Computed values

the cyclo[C(CH<sub>3</sub>)CH<sub>2</sub>CH<sub>2</sub>CH<sub>2</sub>CH<sub>2</sub>] surface species on iridium (211) was studied in RPBE//rev-vdW-DF2 (remark: the same calculation in rev-vdW-DF2 missed its lab check), where its formation energy ΔE<sub>f</sub> with respect to gaseous CH<sub>4</sub> and H<sub>2</sub> equals 5.39 eV. O* on Mo(110) with 8.0 pre-adsorbed O* per nm² (supercell area of 1.12 nm²) was studied in optB88-vdW//rev-vdW-DF2 (remark: the same calculation in rev-vdW-DF2 missed its lab check on clean surfaces), where its formation energy ΔE<sub>f</sub> with respect to gaseous H<sub>2</sub>O and H<sub>2</sub> equals -1.41 eV and its ΔΔE_ads vs. clean surface (positive = weaker binding) equals 0.50 eV. Within HSE06, a Si vacancy near the interface of SiO2 on the polar faces of 4H-SiC (0.7 Å into the 4H-SiC from interface 1, the Si face, (0001), of 4H-SiC against SiO2, at a site bonded to 3 C + 1 O, Fermi level at the VBM of 4H-SiC, against Si) (remark: one site in one model; the defect moves or rebonds away from this site; includes a wider rearrangement of the stack; not checked against measurements) is found to have a formation energy (q = +2) of 3.73 eV, a formation energy (q = +1) of 4.91 eV and a formation energy (q = 0) of 7.13 eV. a copper adatom on the (331) face of fcc copper (ideal bulk-truncated surface) was studied in RPBE (remark: not checked against measurements), where its E^f with respect to bulk equals 0.28 eV. one absorbed water molecule (undissociated or split into a hydroxyl pair) in amorphous InGaZnO<sub>4</sub> prepared at a cooling rate of 270 K/ps (mean over sites beside voids, Fermi level at the conduction band minimum, against water vapour) was studied in r2SCAN (remark: a learned potential made the glass; not checked against measurements, and a related check on crystals missed; without dispersion), where its formation energy (charge 0, as two hydroxyls) equals -1.62 eV and its formation energy (charge 0, as a whole molecule) equals -0.97 eV. a-In<sub>2</sub>O<sub>3</sub> with interstitial O (at a site where it rests at charge 0 as a peroxide ion, with O bonded to In at 2.24 Å, In at 2.37 Å, In at 2.47 Å, and O bonded to In at 2.28 Å, In at 2.29 Å, In at 2.31 Å, Fermi level at the conduction band minimum, against ½O2) was studied in DD-PBE0 (remark: a learned potential made the glass; not checked against measurements, and a related check on crystals missed; a single hole may be bound too weakly; one site in one model), where its defect formation energy, q = -1 equals 0.23 eV. surface-bound CH<sub>2</sub>NC on silicon-terminated Mo<sub>5</sub>Si<sub>3</sub>(110) was studied in rev-vdW-DF2 (remark: this method missed its lab check), where its formation energy referenced to gas-phase CH<sub>4</sub>, NH<sub>3</sub> and H<sub>2</sub> equals 3.00 eV. Within HSE06, O interstitial in 1:2:1 (In:Ga:Zn) amorphous In-Ga-Zn oxide (at a site where it rests at charge 0 as a peroxide ion, with O bonded to Ga at 1.97 Å, Zn at 2.06 Å, and O bonded to In at 2.15 Å, In at 2.16 Å, Fermi level at the conduction band minimum, against ½O2) (remark: a learned potential made the glass; not checked against measurements, and a related check on crystals missed; a single hole may be bound too weakly; one site in one model) is found to have a defect formation energy, q = -1 of 0.61 eV. O interstitial in 2:1:3 (In:Ga:Zn) amorphous In-Ga-Zn oxide (at a site where it rests at charge 0 as a peroxide ion, with O bonded to In at 2.16 Å, In at 2.25 Å, In at 2.29 Å, and O bonded to Zn at 2.07 Å, Zn at 2.10 Å, Fermi level at the conduction band minimum, against ½O2) was studied in HSE06 (remark: a learned potential made the glass; not checked against measurements, and a related check on crystals missed; a single hole may be bound too weakly; one site in one model; a lower form of another sort isn't counted), where its defect formation energy, q = -1 equals 0.70 eV. Within rev-vdW-DF2, SiH3SiH2 adsorbed on Si-terminated tetragonal MoSi2(112) precovered with 4.0 N(CH3)2 per nm² (1.24 nm² cell) (remark: this method missed its lab check on clean surfaces) is found to have a formation energy ΔE<sub>f</sub> with respect to gaseous SiH<sub>4</sub> and H<sub>2</sub> of -0.29 eV and a ΔΔE_ads vs. clean surface (positive = weaker binding) of 0.62 eV. Al(N(CH3)2)(Me-amd) adsorbed on Al/Co-terminated CoAl(110) (Me-amd: N,N'-dimethylacetamidinate) was studied in RPBE//rev-vdW-DF2 (remark: the same calculation in rev-vdW-DF2 missed its lab check), where its E<sub>f</sub> (vs. Al(s), CH<sub>4</sub>(g), NH<sub>3</sub>(g), H<sub>2</sub>(g)) equals 5.45 eV. Within rev-vdW-DF2, Zr(N(CH3)2)Cp adsorbed on Si-terminated ZrSi2(021) (axes c < a < b) (remark: this method missed its lab check) is found to have an E<sub>f</sub> (vs. Zr(s), CH<sub>4</sub>(g), NH<sub>3</sub>(g), H<sub>2</sub>(g)) of 3.93 eV. Within HSE06, holes self-trapped as a peroxide in the +2 charge state in amorphous gallium zinc oxide (Ga:Zn atomic ratio 1:2) (location: within a few Å of O (VBM site), original bonds: Zn 1.86 Å, Zn 1.87 Å, Zn 1.87 Å, Fermi level: CBM, reference: defect-free film) (remark: a learned potential made the glass; not checked against measurements, and a related check on crystals missed; one site in one model) is found to have a defect formation energy, q = +2 of 4.90 eV. SiClN(C(CH<sub>3</sub>)(NCH<sub>3</sub>))(CH<sub>3</sub>) adsorbed on a nickel/silicon-terminated NiSi(111) slab was studied in r2SCAN+rVV10//rev-vdW-DF2 (remark: the same calculation in rev-vdW-DF2 missed its lab check; some starts fell apart, so it may be short-lived), where its ΔE<sub>f</sub> (references: CH<sub>4</sub>(g), NH<sub>3</sub>(g), SiH<sub>4</sub>(g), HCl(g), H<sub>2</sub>(g)) equals 1.64 eV. the nitrogen-on-oxygen substitutional defect in amorphous indium-gallium-zinc oxide (In:Ga:Zn molar ratio of 1:4:1) (O site with Ga, Zn and In neighbors at 1.91, 1.92 and 2.44 Å in the pristine host, Fermi level at the CBM, relative to ½N<sub>2</sub> and ½O<sub>2</sub>) was studied in HSE06 (relaxed in HSE06) (remark: a learned potential made the glass; not checked against measurements, and a related check on crystals missed; one site in one model), where its defect formation energy, q = +1 equals 5.39 eV, its defect formation energy, q = 0 equals 4.36 eV and its defect formation energy, q = -1 equals 3.24 eV. Within HISS, near-interface oxygen vacancy in a-Al<sub>2</sub>O<sub>3</sub>/a-SiO<sub>2</sub> (1.2 Å from interface 2 on the amorphous Al<sub>2</sub>O<sub>3</sub> side, bonded to 2 Al atoms, E<sub>F</sub> at the valence-band top of amorphous Al<sub>2</sub>O<sub>3</sub>, relative to molecular O<sub>2</sub>) (remark: one site in one model; includes a wider rearrangement of the stack; not converged with the cell's size; a lower structure may be missing; not checked against measurements) is found to have a formation energy (q = +2) of -0.69 eV.